First-principles data

A vacancy of C in 4H-SiC (P63mc) (on the quasi-cubic site of C, net spin 0 μB at charge 0 and 1 μB at charge -1) was studied in HSE06 (remark: one charge is never the lowest (negative U)), where its acceptor ionization energy (0/-) equals 2.76 eV and its (0/-) thermodynamic transition level below the conduction band edge equals 0.38 eV.

hydrogen atom replacing sulfur in a free-standing 1T-SnS$_{2}$ monolayer was studied in rev-vdW-DF2 (remark: such values missed their lab check), where its (+/0) thermodynamic transition level above the valence band edge equals 1.09 eV, its donor ionization energy (+/0) equals 0.39 eV, its defect level ε(+1/0) with respect to the vacuum level equals -5.85 eV, its acceptor ionization energy (0/-) equals 1.58 eV, its (0/-) thermodynamic transition level below the conduction band edge equals -0.10 eV and its defect level ε(0/-1) with respect to the vacuum level equals -5.36 eV.

Within DD-RSH-CAM, indium-site gold in ZnInGaO$_{4}$ (R3m) (remark: spin-orbit coupling matters here, and is left out; less sure for a partly filled d or f shell; a charge may not be stable; the host's gap may be too wide) is found to have a (-/2-) thermodynamic transition level above the valence band edge of 4.46 eV and a (-/2-) thermodynamic transition level below the conduction band edge of 0.01 eV.

Within r2SCAN+rVV10, an adatom of Ge on free-standing monolayer 2H-MoS2 (remark: the carrier is lower when delocalised; such values missed their lab check) is found to have an acceptor ionization energy (0/-) of 2.31 eV, a (0/-) thermodynamic transition level below the conduction band edge of -0.54 eV and a defect level ε(0/-1) with respect to the vacuum level of -3.85 eV.

Zirconium-site ruthenium in monoclinic ZrO$_{2}$ (total magnetic moment 1 μB for q = -1 and 0 μB for q = -2) was studied in r²SCAN (remark: this method missed its lab check), where its (-/2-) thermodynamic transition level above the valence band edge equals 3.31 eV and its (-/2-) thermodynamic transition level below the conduction band edge equals 0.84 eV.

Within HSE06, hydrogen in an interstitial position in β-Si$_{3}$N$_{4}$ (minimum-energy configuration at every charge state) (remark: not checked against measurements) is found to have a (+/-) thermodynamic transition level above the valence band edge of 3.33 eV, a pressure coefficient of ε(+1/-1) − E$_{V}$ of 7 meV/GPa and a pressure coefficient of the depth of the (+1/-1) charge transition level below the conduction band edge of 7 meV/GPa.

a V_Mo+H_ad defect complex in freestanding 2H-MoTe$_{2}$ (monolayer) was studied in HSE06 (remark: such values missed their lab check), where its (2+/+) thermodynamic transition level above the valence band edge equals -0.39 eV, its (2+/+) thermodynamic transition level below the conduction band edge equals 1.96 eV and its defect level ε(+2/+1) with respect to the vacuum level equals -5.60 eV.

Magnesium in an interstitial position in HfO$_{2}$ (Pca2$_{1}$) was studied in DD-RSH-CAM (remark: the carriers may be the host's own; a lower state may be missing; this method missed its lab check), where its (2+/0) thermodynamic transition level above the valence band edge equals 5.73 eV and its (2+/0) thermodynamic transition level below the conduction band edge equals 1.38 eV.